{"formula": "natrolite (Na2Al2Si3O10·2H2O)", "xc": "r2SCAN meta-GGA", "frequency of the most intense IR-active phonon [cm-1]": 975, "intensity of the strongest IR band [km/mol]": 1579, "total infrared intensity [km/mol]": 14981, "highest infrared-active longitudinal optical mode frequency [cm-1]": 3703}
{"formula": "Ir2NbScSb2", "sg": "Pmn2_1, #31", "xc": "HSE06 + spin-orbit coupling", "undoped Seebeck coefficient at 600 K [μV/K]": -22, "undoped Seebeck coefficient at 900 K [μV/K]": -42}
{"formula": "ZnCa3ON2", "sg": "P4/mmm, #123", "xc": "r2SCAN + spin-orbit coupling", "remark": "The undoped crystal's own electrons and holes change the coefficient by 10 μV/K or more up to 10¹⁹ per cm³ at 900 K, and the second set's often at heavier doping and lower temperature too. Those values hang on the gap, and on giving electrons and holes the same relaxation time. r2SCAN usually makes a gap too narrow. HSE06 gives these bands a gap of 1.47 eV", "undoped conductivity σ divided by scattering time τ at 600 K [×10¹⁸ per Ω m s]": 0.0032, "undoped conductivity σ divided by scattering time τ at 900 K [×10¹⁸ per Ω m s]": 0.081}
{"formula": "KPt2S3", "sg": "R-3m", "case": "electrons", "xc": "HSE06 + spin-orbit coupling", "Seebeck coefficient at 900 K and a carrier concentration of 1e+18 cm⁻³ [μV/K]": -665, "Seebeck coefficient at 900 K and a carrier concentration of 1e+19 cm⁻³ [μV/K]": -467, "Seebeck coefficient at 900 K and a carrier concentration of 1e+20 cm⁻³ [μV/K]": -272, "Seebeck coefficient at 900 K and a carrier concentration of 1e+21 cm⁻³ [μV/K]": -99}